First-principles data

At the r2SCAN level, Rb6BiAsS8 in P-43m (remark: doubtful: the cell and its end members may not have kept one structure) shows a mixing enthalpy with respect to I-43m Rb3BiS4 and I-43m Rb3AsS4 of 2.447 meV/atom.